Computed values

Formula & Space group & System & Method & Result \\
\hline
FrBiN2 & Fd-3m, #227 & - & rMS-RPBEl & mean atomic volume 29.2 Å³/atom \\
C$_2$Cl$_4$S$_2$ & P2$_1$/c & at 1.5 GPa & LDA & computed direct gap E$_g$,dir 2.672 eV \\
SrZn$_2$F$_6$ & P$\bar{3}$1m & +2% axial strain in the [1$\bar{1}$00] direction & r2SCAN+D3(BJ)-ATM & computed direct gap E$_g$,dir 5.555 eV \\
Mg$_3$NSb & Pm$\bar{3}$m & at the lattice parameters of Mg$_3$NBi & r2SCAN & average distance from each atom to its closest neighbor 2.375 angstrom; mean bond length between the Sb site and its 12 nearest neighbours 3.102 angstrom \\